Q: What does PBEsol give for Ta3Nb2N5 in Amm2, No. 38?
A: The theoretical band gap is 0.00 eV.

Q: What does PBE give for SiTiN2 in R-3m, No. 166?
A: The theoretical band gap is 0.00 eV.

Q: What does mBJ give for beta-Y2Si2O7 in C2/m?
A: The theoretical band gap is 6.71 eV.

Task: estimate the optB88-vdW result for paraguanajuatite (bismuth triselenide) ((0001) biaxial strain, ε = -1%).
Answer: theoretical band gap 0.38 eV
Experimentally, unstrained Bi2Se3 (tetradymite, R-3m) has a band gap of 0.27 eV (298 K).

Task: estimate the HSE06@PBE result for LiH2N in I-4, No. 82 (under 2 GPa pressure).
Answer: theoretical band gap 5.10 eV

Task: estimate the r²SCAN result for Mo6SbS8 in R-3.
Answer: theoretical band gap 0.00 eV

Task: estimate the GLLB-SC result for Pb2HfGeN4 in Cm, No. 8.
Answer: theoretical band gap 3.33 eV

Q: What does PBE give for ZrTi3Ge4Si4 in C2 (+0.5% uniaxial strain along [001])?
A: The theoretical band gap is 0.00 eV.

Q: What does r²SCAN give for Hf2TiVN4 in P4mm (-3.6% uniaxial strain along [100])?
A: The theoretical band gap is 0.00 eV.

Q: What does r²SCAN give for GaAlAsSb in P3m1, No. 156 (+1.6% [0001] uniaxial strain)?
A: The theoretical band gap is 0.67 eV.

Q: What does r²SCAN give for BaAuInAs2 in P3m1 (-3% uniaxial strain along [0001])?
A: The theoretical band gap is 0.00 eV.

Task: estimate the PBE result for Cd5S3SeTe in R3m, No. 160.
Answer: theoretical band gap 0.00 eV

Task: estimate the PBEsol result for RuPt in P-6m2, No. 187 (under 2 GPa pressure).
Answer: theoretical band gap 0.00 eV

Q: What does LDA give for ScH2 in Fm-3m (on the lattice of LuH2)?
A: The theoretical band gap is 0.00 eV.

Q: What does PBEsol0 give for ScInAl2N4 in P3m1, No. 156 (lattice parameters set to ScGaAl2N4 values)?
A: The theoretical band gap is 3.70 eV.

Q: What does WC give for Mo2CuNiAl8 in P4/mmm, No. 123 ((100) biaxial strain, ε = -3.6%)?
A: The theoretical band gap is 0.00 eV.